Computed values

- Co8NiIr in P3m1: r²SCAN (remark: doubtful: it includes the strain energy of another functional's geometry) ΔE_f 0.04 eV per atom
- C₂₆H₂₆Br₂N₂Te₃ in P-1, no. 2: r²SCAN+D3(BJ) (remark: doubtful: it includes the strain energy of another functional's geometry) ΔE_f 0.01 eV per atom